Computed values

| compound | symmetry | case | method | computed band-gap energy [eV] |
|---|---|---|---|---|
| tetragonal TaCo4Al3 (100) | I4/mmm | 6.1 Å thick layer | DFT (r2SCAN) | 0.00 |
| rhombohedral Pd7Ag6 (10-11) | R-3m | 13.3 Å thick layer | hybrid DFT (HSE06) | 0.00 |
| BiInO3 | Pnma | - | revTPSS | 2.56 |
| Pt4Pd4Bi | I4/mmm | (100) surface, 4.2 Å film | hybrid DFT (HSE06) | 0.00 |
| Ti5Rh4Pt | P4/mmm | - | HISS | 0.00 |
| tetragonal CaRu4Sn6 (001) | I-42m | 4.9 Å thick layer | hybrid DFT (HSE06) | 0.00 |
| trigonal Zn3S2Se (11-20) | P3m1 | 3.9 Å thick layer | HSE06@PBE | 3.83 |
| cubic CuZnBi | F-43m | - | hybrid DFT (HSE06) | 0.00 |
| monoclinic Sn2Pb2SeTe3 | Cm | - | hybrid DFT (HSE06) | 0.49 |
| tetragonal MgCd3S4 | P-4m2 | - | DFT (r2SCAN) | 2.00 |
| monoclinic Ca2PbSnO6 | P2_1/c | - | DFT (PBEsol) | 1.63 |
| orthorhombic NbCo5 | Cmmm | - | hybrid DFT (HSE06) | 0.00 |